At the HSE06-D3(BJ)//r²SCAN+rVV10 with a CCSD(T) cluster correction level, the etch step (*O)3Si(CH3) + H(g) → (*O)3Si(CH2•) + H2(g) (H• taking H) on α-cristobalite SiO2(101) with 4.9 single silanols per nm² (1.63 nm² cell) (remark: not checked against measurements) shows an E_ads = E(surface + reactant) − E(surface) − E(reactant) of -0.03 eV, a net energy change from isolated reactants to isolated products of -0.02 eV, a reaction energy ΔEr (free reactants to adsorbed products, desorption excluded) of -0.09 eV and an energy required to desorb the volatile reaction product of 0.07 eV. At the rev-vdW-DF2//r²SCAN+rVV10 level, the etch step (*Si)3Si• + COF2(g) → (*Si)3SiF + COF(g) (the dangling bond taking F from COF2) on H-Si(111) surface with each top Si atom singly terminated (1.15 nm² cell) (remark: not checked against measurements) shows an E_ads = E(surface + reactant) − E(surface) − E(reactant) of -0.19 eV, a net energy change from isolated reactants to isolated products of -0.48 eV, a reaction energy ΔEr (free reactants to adsorbed products, desorption excluded) of -0.65 eV and an energy required to desorb the volatile reaction product of 0.17 eV. According to RPBE//r²SCAN+rVV10, the reaction Si2H6(g) → Si2H5* + H* (dissociative adsorption) at the two atoms of one dimer (bare Ge and bare Ge) on bare Si(001)-2×1 surface (2.36 nm² cell) (remark: not checked against measurements) has an adsorption energy before reaction, E(adsorbed) − E(separated) of 0.15 eV and an E(product) − E(separated reactants) of -0.89 eV.